Calculated properties

Experimentally, Mg2SiO4 (beta, Imma) at ambient pressure has a refractive index of 1.702 (mean index of birefringent phase). According to r2SCAN meta-GGA, wadsleyite (Mg2SiO4) in Imma (at 20 GPa) has an onset of the high-absorption region (α ≥ 10/μm) of 7.978 eV, an optical reflectance for 589 nm light of 6.280 %, a n at 589 nm of 1.669, an absorption index k at 589 nm of 0.000, a n at 193 nm of 1.854 and an absorption index k at 193 nm of 0.014.
At the HSE06 hybrid DFT level, CaSnO3 in R-3 (+1.5% shear strain between [1-100] and [11-20]) shows an onset of the high-absorption region (α ≥ 10/μm) of 5.395 eV, an optical reflectance for 589 nm light of 8.823 %, a n at 589 nm of 1.845, an absorption index k at 589 nm of 0.000, a n at 193 nm of 2.200 and an absorption index k at 193 nm of 0.331.